DFT results

| Compound | Symmetry | System | Method | Remark | Softest optical mode frequency at q = 0 (negative if unstable) [cm-1] |
|---|---|---|---|---|---|
| As4Te3 | R-3m | - | r²SCAN | - | 21.14 |
| Co2Si | No. 225 | on the lattice of Ir2Si | LDA | - | 145.0 |
| FrNa2AsSe4 | No. 121 | - | PBEsol | - | 23.98 |
| SrCd5 | No. 191 | - | SOGGA11 | doubtful: it relaxed to a cell whose proportions differ from the given one's by over 8% | 34.46 |